Simulation summary

tetragonal AlGe2Y (I4/mmm, tetragonal) was studied in r2SCAN, where its Y 4d PDOS at EF (states/eV/Y atom) equals 0.34, its Al 3p PDOS at EF (states/eV/Al atom) equals 0.082, its Ge 4s PDOS at EF (states/eV/Ge atom) equals 0.036 and its Ge 4p PDOS at EF (states/eV/Ge atom) equals 0.17.
tetragonal AgCCoLa2 (P4/mmm, tetragonal) was studied in r2SCAN (remark: metallic, and in good metals electrons carry most of the heat), where its K/G equals 2.20, its longitudinal sound velocity equals 4.38 km/s, its vt equals 2.33 km/s, its Debye-averaged speed of sound equals 2.60 km/s, its characteristic Debye temperature Θ equals 279 K and its κL,min equals 0.65 W m-1 K-1.